Computed values

We ran r2SCAN meta-GGA on IrO2 (iridium(IV) oxide) (space group P42/mnm, No. 136) (rutile structure, shear on the (010) plane in the [001] direction, remaining stresses relaxed to zero) (remark: not checked against measurements; another distortion may set in much earlier; run without spin, though a magnetic state lies lower at the highest stress; the crystal gives way abruptly) and found that its shear strain (engineering) at peak stress is 42 %. We ran DFT (PBEsol) on NbN (niobium(III) nitride) (space group Fm-3m, No. 225) (fully relaxed (111)[1-10] shear deformation) (remark: not checked against measurements; in r2SCAN the structure is unstable, or nearly so, even before it's strained; earlier instabilities weren't tested) and found that its shear strain (engineering) at peak stress is 10.5 %. When CoSi2 (space group Fm-3m) (fluorite-type structure, in shear on (111) along [11-2], other stresses relaxed) is calculated with r2SCAN meta-GGA (remark: not checked against measurements; in r2SCAN an instability sets in before the peak), the shear strain (engineering) at peak stress is 31.5 %. When intermetallic Ru2Al3 (space group I4/mmm, No. 139) (Os2Al3-type crystal, [100] shear loading on (010), cell otherwise free to relax) is calculated with DFT (PBEsol) (remark: not checked against measurements; in r2SCAN an instability sets in before the peak), the shear strain (engineering) at peak stress is 29.8 %.